First-principles data

Crystal	Space group	Case	Theory	Result
β-F<sub>2</sub>Sn	-	-	r2SCAN with independent particles and HSE06's gap	ion-clamped dielectric constant within the independent-particle approximation (IPA) 3.26; V-number 20.8; polarization anisotropy of the absorption onset 0.01 eV; maximum theoretical power conversion efficiency (PCE) of a solar absorber layer 500 nm thick 0.0 %; α(589 nm) 0.00 per μm
ordered MoSe<sub>1.5</sub>S<sub>0.5</sub>	No. 156	gap: HSE06, wavelength: 589, thickness: 500	r2SCAN+rVV10 with independent particles and HSE06's gap	ion-clamped dielectric constant within the independent-particle approximation (IPA) 12.90
barium titanium oxide BaTi<sub>2</sub>O<sub>5</sub>	No. 12	-	r2SCAN with independent particles and HSE06's gap	ion-clamped dielectric constant within the independent-particle approximation (IPA) 4.75; V-number 22.4; polarization anisotropy of the absorption onset 0.44 eV; α(589 nm) 0.00 per μm
Br<sub>2</sub>CaSb<sub>2</sub>	No. 166	-	r2SCAN with independent particles and rev-vdW-DF2's gap	ion-clamped dielectric constant within the independent-particle approximation (IPA) 7.70; polarization anisotropy of the absorption onset 0.14 eV
IRaTe	No. 12	-	r2SCAN+rVV10 with independent particles and HSE06's gap	ion-clamped dielectric constant within the independent-particle approximation (IPA) 7.17; polarization anisotropy of the absorption onset 1.36 eV; maximum theoretical power conversion efficiency (PCE) of a solar absorber layer 500 nm thick 28.7 %; α(589 nm) 46.65 per μm
strontium aluminum oxide Sr<sub>3</sub>Al<sub>2</sub>O<sub>6</sub>	No. 139	-	r2SCAN with independent particles and HSE06's gap	ion-clamped dielectric constant within the independent-particle approximation (IPA) 3.24; V-number 47.1; polarization anisotropy of the absorption onset 0.68 eV; α(589 nm) 0.00 per μm
KTe	P-62m	-	an independent-particle absorption spectrum (r2SCAN, shifted to HSE06's gap)	ion-clamped dielectric constant within the independent-particle approximation (IPA) 4.42; polarization anisotropy of the absorption onset 0.78 eV; theoretical offset of the absorption edge above E<sub>g</sub> 2.06 eV
NaTi2(AsO4)3	R-3c	-	r2SCAN with independent particles and HSE06's gap	ion-clamped dielectric constant within the independent-particle approximation (IPA) 3.36; V-number 25.7; polarization anisotropy of the absorption onset 0.12 eV; α(589 nm) 0.00 per μm
tetragonal PdCs2I4	#123	-	r2SCAN+rVV10 with independent particles and HSE06's gap	ion-clamped dielectric constant within the independent-particle approximation (IPA) 3.67; polarization anisotropy of the absorption onset 2.45 eV; maximum theoretical power conversion efficiency (PCE) of a solar absorber layer 500 nm thick 5.6 %; α(589 nm) 0.00 per μm
InSiTe<sub>3</sub>	No. 148	gap: HSE06, wavelength: 589, thickness: 50	r2SCAN+rVV10 with independent particles and HSE06's gap	ion-clamped dielectric constant within the independent-particle approximation (IPA) 10.88
AsCd<sub>2</sub>FO<sub>4</sub>	No. 15	-	r2SCAN with independent particles and HSE06's gap	ion-clamped dielectric constant within the independent-particle approximation (IPA) 3.08; V-number 39.1; polarization anisotropy of the absorption onset 0.23 eV; α(589 nm) 0.00 per μm
thorium platinum antimonide Th<sub>3</sub>Pt<sub>4</sub>Sb<sub>4</sub>	No. 121	-	r2SCAN+rVV10 with independent particles and r2SCAN+rVV10's gap	ion-clamped dielectric constant within the independent-particle approximation (IPA) 20.59; polarization anisotropy of the absorption onset 0.03 eV